Simulation summary

compound & space group & method & result \\
\hline
trigonal SnCaSeO$_6$ & No. 149 & HSE06 & elastic modulus C$_{13}$ 51.38 GPa; elastic modulus C$_{33}$ 125.4 GPa; elastic modulus C$_{44}$ 43.03 GPa; Poisson's ratio from the Hill-averaged bulk and shear moduli 0.283; longitudinal sound speed in the polycrystalline material 6.227 km/s; isotropic aggregate V$_S$ 3.427 km/s \\
tetragonal Al$_2$PtRh & No. 139 & PBEsol & elastic modulus C$_{13}$ 177.6 GPa; elastic modulus C$_{33}$ 262.0 GPa; elastic modulus C$_{44}$ 102.9 GPa; direction-averaged ω$_p$ 6.774 eV; ab-plane unscreened plasma frequency 5.289 eV; bare c-axis plasma frequency ω$_p$,c 9.040 eV \\
tetragonal La$_2$AsSe & No. 123 & PBEsol & elastic modulus C$_{13}$ 19.87 GPa; elastic modulus C$_{33}$ 191.5 GPa; elastic modulus C$_{44}$ 24.99 GPa; Poisson's ratio from the Hill-averaged bulk and shear moduli 0.268; longitudinal sound speed in the polycrystalline material 4.510 km/s; isotropic aggregate V$_S$ 2.538 km/s \\
Al5P4As & I-4 & PBEsol & elastic modulus C$_{13}$ 63.94 GPa; elastic modulus C$_{33}$ 123.7 GPa; elastic modulus C$_{44}$ 57.48 GPa; Poisson's ratio from the Hill-averaged bulk and shear moduli 0.276; empirical Vickers hardness estimate 6.674 GPa; longitudinal sound speed in the polycrystalline material 7.353 km/s \\